We ran r2SCAN on HSE06 geometries on an osmium-for-titanium substitution (Os_Ti) in rutile TiO2 (charge 0, spin 1, about D2h symmetry, nucleus: Ti with 6 O at 1.91 to 2.00 Å, 3.59 Å from the atom with the most spin, mean of 4 alike) and found that its Voronoi spin population of the atom is 0.023 electrons. We ran r2SCAN on HSE06 geometries on a silicon-for-hafnium substitution complexed with a tungsten-for-hafnium substitution (Si_Hf–W_Hf) in ordered Hf0.5Zr0.5O2 in Pc (polar orthorhombic phase, Hf and Zr in alternate (001) planes, charge 0, spin 1, about C1 symmetry, nucleus: Hf with 7 O at 2.03 to 2.30 Å, 3.74 Å from the atom with the most spin) and found that its Voronoi spin population of the atom is 0.014 electrons. When C on O's site next to Zr on Si's site in alpha-quartz SiO2 in P3221 (charge +1, spin 1/2, about C1 symmetry, nucleus: C with 1 O at 1.35 Å, 1 Si at 1.82 Å and 1 Zr at 2.13 Å, part of the defect and with the most spin) is calculated with r2SCAN on HSE06 geometries (remark: a lower, rearranged state exists), the Voronoi spin population of the atom is 0.631 electrons. We ran r2SCAN on HSE06 geometries on a tin-for-hafnium substitution complexed with an interstitial nitrogen atom (Sn_Hf–N_i) in monoclinic HfO2 in P2_1/c (charge 0, spin 1/2, about C1 symmetry, nucleus: N with 1 O at 1.32 Å, 1 Sn at 2.09 Å and 2 Hf at 2.25 to 2.41 Å, part of the defect and with the most spin) and found that its Voronoi spin population of the atom is 0.529 electrons. When an iron-for-lanthanum substitution (Fe_La) in hexagonal La2O3 in P-3m1 (charge +1, spin 3, about Cs symmetry, nucleus: La with 7 O at 2.33 to 2.71 Å, 3.38 Å from the atom with the most spin) is calculated with DD-PBE0 on HSE06 geometries, the Voronoi spin population of the atom is 0.000 electrons. When Al on Si's site next to Ti on Si's site in beta-Si3N4 in P63/m (charge 0, spin 1/2, about C1 symmetry, nucleus: Si with 4 N at 1.72 to 1.77 Å, 1.77 Å from the atom with the most spin, the higher in isotropic coupling's size of 2 such) is calculated with HSE, the Voronoi spin population of the atom is 0.000 electrons, the integrated s spin density inside the atomic PAW sphere is -0.003 electrons, the PAW-sphere p spin population of the atom is -0.007 electrons and the Nd↑ − Nd↓ in the atom's PAW sphere is 0.005 electrons. When a mercury-for-zirconium substitution (Hg_Zr) in m-ZrO2 (charge -1, spin 1/2, about C1 symmetry, nucleus: Hg with 6 O at 2.12 to 2.43 Å, part of the defect, 2.2 Å from the atom with the most spin) is calculated with DD-PBE0 on HSE06 geometries (remark: this charge is never the stable one), the Voronoi spin population of the atom is 0.195 electrons. We ran r2SCAN on HSE06 geometries on beryllium on a lattice site (Be_C) in cubic diamond (C) (charge -1, spin 1/2, about C3v symmetry, nucleus: C with 4 C at 1.53 to 1.55 Å, 4.02 Å from the atom with the most spin, mean of 3 alike) and found that its Voronoi spin population of the atom is 0.019 electrons. We ran HSE on an yttrium-for-aluminum substitution complexed with a nitrogen vacancy defect (Y_Al–Vac_N) in AlN (charge +2, spin 1/2, about Cs symmetry, nucleus: Y with 4 N at 2.14 to 2.83 Å, part of the defect, 3.16 Å from the atom with the most spin) and found that its Voronoi spin population of the atom is 0.206 electrons, its integrated s spin density inside the atomic PAW sphere is 0.018 electrons, its PAW-sphere p spin population of the atom is 0.072 electrons, its Nd↑ − Nd↓ in the atom's PAW sphere is 0.072 electrons and its f component of the site's PAW-sphere spin magnetisation is 0.002 electrons. We ran HSE on tellurium on a lattice site complexed with tellurium on a lattice site (Te_Si–Te_Si) in Si (charge +1, spin 1/2, about C3v symmetry, nucleus: Si with 4 Si at 2.34 to 2.36 Å, 5.75 Å from the atom with the most spin, mean of 3 alike) (remark: probably depends on the cell's size) and found that its Voronoi spin population of the atom is 0.004 electrons, its integrated s spin density inside the atomic PAW sphere is 0.002 electrons and its PAW-sphere p spin population of the atom is 0.001 electrons. When a calcium-for-yttrium substitution complexed with a fluorine-for-oxygen substitution (Ca_Y–F_O) in cubic Y2O3 (charge -1, spin 1/2, on the Y site with 6 O at a mean 2.28 Å, about C1 symmetry, nucleus: Y with 5 O at 2.23 to 2.35 Å and 1 F at 2.34 Å, with the most spin) is calculated with HSE, the Voronoi spin population of the atom is 0.151 electrons, the integrated s spin density inside the atomic PAW sphere is 0.008 electrons, the PAW-sphere p spin population of the atom is 0.026 electrons, the Nd↑ − Nd↓ in the atom's PAW sphere is 0.071 electrons and the f component of the site's PAW-sphere spin magnetisation is 0.004 electrons. When a vanadium-for-tin substitution in rutile SnO2 in P4_2/mnm (charge 0, spin 1/2, about D2h symmetry, nucleus: Sn with 6 O at 2.05 to 2.08 Å, 3.17 Å from the atom with the most spin, mean of 2 alike) is calculated with DD-PBE0 on HSE06 geometries, the Voronoi spin population of the atom is 0.009 electrons. When an oxygen-for-arsenic substitution complexed with a tin-for-gallium substitution (O_As–Sn_Ga) in GaAs (charge +1, spin 1/2, about C3v symmetry, nucleus: Ga with 4 As at 2.45 to 2.46 Å, 8.11 Å from the atom with the most spin, mean of 3 alike) is calculated with PBEsol on HSE06 geometries (remark: this charge is never the stable one), the Voronoi spin population of the atom is 0.006 electrons. We ran HSE on a palladium-for-silicon substitution (Pd_Si) in zinc blende Si0.5Ge0.5 (an ordered alloy, charge +1, spin 1/2, about C3v symmetry, nucleus: Ge with 3 Si at 2.39 to 2.42 Å and 1 Pd at 2.45 Å, 4.06 Å from the atom with the most spin, mean of 3 alike) (remark: sensitive to the k-mesh) and found that its Voronoi spin population of the atom is 0.036 electrons, its integrated s spin density inside the atomic PAW sphere is 0.001 electrons, its PAW-sphere p spin population of the atom is 0.013 electrons and its Nd↑ − Nd↓ in the atom's PAW sphere is 0.003 electrons. When a vanadium-for-silicon substitution complexed with a carbon vacancy defect in 4H-SiC (4H polytype, charge +1, spin 1, on the hexagonal site of C and the hexagonal site of Si, about C3v symmetry, nucleus: Si with 4 C at 1.86 to 1.90 Å, 3.09 Å from the atom with the most spin, mean of 6 alike) is calculated with HSE, the Voronoi spin population of the atom is 0.007 electrons, the integrated s spin density inside the atomic PAW sphere is 0.003 electrons and the PAW-sphere p spin population of the atom is 0.003 electrons. We ran PBEsol on HSE06 geometries on a fluorine-for-nitrogen substitution complexed with a manganese-for-gallium substitution (F_N–Mn_Ga) in GaN (charge -1, spin 5/2, about C1 symmetry, nucleus: F with 2 Ga at 1.88 to 2.13 Å and 1 Mn at 2.09 Å, part of the defect, 2.09 Å from the atom with the most spin) and found that its Voronoi spin population of the atom is 0.073 electrons.